Calculated properties

When InP:Si (F-43m, [Si] = 1.2×10²¹ cm⁻³, 6.25% of the P sublattice) (ordered array of neutral impurities with -43m local symmetry, at the pure host's r2SCAN+rVV10 lattice parameters) is calculated with r²SCAN (remark: not checked against measurements), the mean nearest-neighbour distance of silicon is 2.545 Å, the displacement of the Si atom from its ideal lattice site is 0.00 Å and the average distance from the original host atom to its nearest neighbors before substitution is 2.549 Å. We ran r²SCAN on InGaZnO₄:Si (R3m) at a doping concentration of 4.9×10²⁰ cm⁻³ (4% of In replaced) (crystal with Ga and Zn in separate layers, periodic array of neutral dopants, at the undoped r2SCAN lattice, site symmetry 3m) (remark: not checked against measurements) and found that its mean nearest-neighbour distance of silicon is 1.863 Å, its smallest first-neighbour distance around silicon is 1.851 Å, its largest first-shell Si–neighbor separation is 1.874 Å, its displacement of the Si atom from its ideal lattice site is 0.01 Å and its average distance from the original host atom to its nearest neighbors before substitution is 2.188 Å. We ran r²SCAN on GaAs:Si (F-43m, [Si] = 1.4×10²¹ cm⁻³, 6.25% of the As sublattice) (r2SCAN cell size and shape kept as before doping, periodically spaced neutral dopants, local point group -43m) (remark: not checked against measurements) and found that its mean nearest-neighbour distance of silicon is 2.387 Å, its displacement of the Si atom from its ideal lattice site is 0.00 Å and its average distance from the original host atom to its nearest neighbors before substitution is 2.454 Å. We ran r²SCAN on SnO₂ (P42/mnm) heavily doped with Si to 1.7×10²¹ cm⁻³ (6.25% substitution of Sn) (periodic array of neutral dopants, at the undoped r2SCAN lattice, site symmetry mmm) (remark: not checked against measurements) and found that its mean nearest-neighbour distance of silicon is 1.864 Å, its smallest first-neighbour distance around silicon is 1.860 Å, its largest first-shell Si–neighbor separation is 1.871 Å, its displacement of the Si atom from its ideal lattice site is 0.00 Å and its average distance from the original host atom to its nearest neighbors before substitution is 2.064 Å. We ran r²SCAN on InP (F-43m) with Si replacing 3.7% of the P atoms (7.3×10²⁰ cm⁻³) (ordered array of neutral impurities with -43m local symmetry, at the pure host's r2SCAN+rVV10 lattice parameters) (remark: not checked against measurements) and found that its mean nearest-neighbour distance of silicon is 2.542 Å, its displacement of the Si atom from its ideal lattice site is 0.00 Å and its average distance from the original host atom to its nearest neighbors before substitution is 2.549 Å. When InGaZnO₄:Si (R3m) at a doping concentration of 7.7×10²⁰ cm⁻³ (6.25% of Ga replaced) (crystal with Ga and Zn in separate layers, periodic array of neutral dopants, at the undoped r2SCAN lattice, site symmetry 3m) is calculated with r²SCAN (remark: not checked against measurements), the mean nearest-neighbour distance of silicon is 1.755 Å, the smallest first-neighbour distance around silicon is 1.713 Å, the largest first-shell Si–neighbor separation is 1.835 Å, the displacement of the Si atom from its ideal lattice site is 0.03 Å and the average distance from the original host atom to its nearest neighbors before substitution is 1.932 Å.